First-principles data

PET-OMAD-S (machine-learned potential) predicts that Ti2CO (R3m) (remark: without LO-TO splitting) has a highest-frequency Γ mode without LO–TO splitting of 721 cm⁻¹.
PBEsol gives GaCoF6 (R-3) a bulk modulus K of 35 GPa.